Calculations on Sr on Hf's site in monoclinic HfO2 (space group P21/c) (net spin 2 μB at charge +2 and 1 μB at charge +1, in a metastable form at charge +1) with HISS (remark: the host also self-traps holes; such barriers missed their lab check, and real ones can be far lower) yield a classical hole-capture energy barrier from the crossing of the configuration-coordinate curves, initial charge +1 of 0.04 eV and a Marcus-theory energy barrier to hole capture, initial charge +1 of 0.04 eV.